[RPA@r2SCAN] CsLiHgSe2 (space group I-4m2, No. 119): energy of formation = -1.05 eV per atom
[r2SCAN meta-GGA] Ag2PdPt5 (space group Amm2, No. 38): energy of formation = 0.02 eV per atom
[SCAN] In3AlAs2Sb2 (space group Fmm2, No. 42) (remark: doubtful: it includes the strain energy of another functional's geometry): energy of formation = -0.26 eV per atom
[DFT (PBEsol)] Sr2CaMgO4 (space group I-4m2, No. 119): energy of formation = -2.72 eV per atom